According to r²SCAN+rVV10, thallium yttrium uranium telluride (Tl2Y2UTe6) (C2/m, no. 12) has a calculated smallest direct band-gap energy E_g,dir of 0.82 eV and a calculated E_gap with SO coupling of 0.53 eV.
At the hybrid DFT (HSE06) level, rubidium zinc neptunium bromide (RbZn2NpBr8) (R-3, no. 148) shows a calculated smallest direct band-gap energy E_g,dir of 3.82 eV.
At the r²SCAN+rVV10 level, Rb2AgBi intermetallic (Cmcm, no. 63) shows a calculated smallest direct band-gap energy E_g,dir of 1.20 eV and a calculated E_gap with SO coupling of 0.89 eV.
According to hybrid DFT (HSE06), thallium calcium iodide (TlCaI3) (Cmcm, no. 63) has a calculated smallest direct band-gap energy E_g,dir of 4.23 eV, a calculated E_gap with SO coupling of 3.68 eV and a calculated SOC-corrected minimum direct gap of 3.78 eV.